1. Tl2CuF4 in Cmce, no. 64: r2SCAN+rVV10 (remark: the magnetic order is undecided) largest atomic moment 0.76 μB, magnetisation 0.10 T, lead of parallel spins over the best other order 0.0 meV per magnetic atom
2. cadmium titanate in R3c, no. 161, gap: HSE06, wavelength: 589, thickness: 500: r2SCAN with independent particles and HSE06's gap, at 589 nm refractive index at 589 nm, if that lies below the direct gap 2.36, birefringence at 589 nm, if that lies below the direct gap 0.129
3. KTl2GaF6 in C2/m, no. 12: r2SCAN+rVV10 energy of formation -2.63 eV per atom
4. Ag6O(AsO4)2 in I4/mmm: DFT (r2SCAN) volume 14.2 Å³ per atom
5. Li4GeO5 in Pmn21: a learned potential, on a structure that the potential relaxed and DFT didn't volume by a learned potential, on a structure that it relaxed and DFT didn't 8.24 Å³ per atom, formation energy by a learned potential, on a structure that it relaxed and DFT didn't -1.929 eV per atom, energy above rivals by a learned potential, on a structure that it relaxed and DFT didn't 131 meV per atom
6. MgSn2F6 in Fdd2, no. 43: DFT (PBE) volume 22.8 Å³ per atom
7. HgAl2Te4 in I-42m: rev-vdW-DF2 energy of formation -0.35 eV per atom
8. SiPN3 in Pna2_1, no. 33: DFT (r2SCAN) bulk modulus 144 GPa